clean (110) surface of molybdenum, surface Mo atom (bonded to 10 Mo, and to F of the adsorbate; level with the adsorbate-free surface's top heavy atom; one of 2 alike) beside intact adsorbed CF3, surface coverage 0.89 nm⁻²
functional: r2SCAN+rVV10
length of the shortest molybdenum–molybdenum bond: 2.67 Å
length of the longest molybdenum–molybdenum bond: 3.16 Å
Mo(surface)-F(adsorbate) bond distance: 2.36 Å